DFT results

Ta3S2 (I4/mmm), at the lattice parameters of V3S2 by rVV10 (remark: doubtful: a control may not isolate what it is meant to, or may not be quite as described) => lowest optical phonon frequency at Γ (imaginary shown as negative) 90.74 cm⁻¹
CoRhAs2 (Pmn21) by r2SCAN meta-GGA => V/N 14.5 Å^3/atom
silver dicyanamide (AgC2N3) (Pnma), under biaxial strain of -1% in the (001) plane by B1WC => theoretical bandgap 4.76 eV
Y2Sc3N5 (C2/m) by WC (remark: doubtful: it includes the strain energy of another functional's geometry) => enthalpy of formation -1.96 eV per atom